First-principles data

At the ωB97M-V//ωB97X-D3(BJ) level, gaseous InH(OMe)⁻ (anion of: hydrido(methoxo)indium) shows a ground-state spin multiplicity of 1. According to ωB97M-V//ωB97X-D3(BJ), gaseous FeS⁺ (cation of: iron monosulfide) (remark: a ground state's spin is unsure) has a ground-state spin multiplicity of 6. At the ωB97M-V//ωB97X-D3(BJ) level, gaseous MnOF⁺ (cation of: fluorooxomanganese) (remark: spin-contaminated) shows a ground-state spin multiplicity of 4. According to ωB97M-V//ωB97X-D3(BJ), gaseous V(CF3)Cl3⁺ (cation of: trichloro(trifluoromethyl)vanadium) has a ground-state spin multiplicity of 1. At the ωB97M-V//ωB97X-D3(BJ) level, gaseous Sn(O)H⁻ (anion of: hydridooxotin) shows a ground-state spin multiplicity of 1. At the ωB97M-V//ωB97X-D3(BJ) level, gaseous SnCl2(NMe2)⁺ (cation of: dichloro(dimethylamido)tin) shows a ground-state spin multiplicity of 1. According to ωB97M-V//PBE0-D3(BJ), gaseous NbCl has a ground-state spin multiplicity of 5. At the ωB97M-V//ωB97X-D3(BJ) level, gaseous ZrI⁺ (cation of: zirconium monoiodide) shows a ground-state spin multiplicity of 3.